At the r2SCAN on HSE06 geometries level, a Pt–N defect pair (Pt_Si–N_Si) in diamond cubic Si [No. 227] (q = 0, S = 1/2, approximately C1 symmetry) (remark: this charge is never the stable one) shows a N↑ − N↓ summed over all N atoms of 0.02 electrons, a N↑ − N↓ summed over all Pt atoms of 0.24 electrons and a N↑ − N↓ summed over all Si atoms of 0.74 electrons.
According to DFT-HSE06, Sb on N's site in beta-Si3N4 [P63/m] (charge -3, spin 1/2, on the N site with 3 Si at a mean 1.74 Å, about C1 symmetry) (remark: this charge is never the stable one) has a N↑ − N↓ summed over all N atoms of 0.32 electrons, a N↑ − N↓ summed over all Sb atoms of 0.25 electrons and a N↑ − N↓ summed over all Si atoms of 0.43 electrons.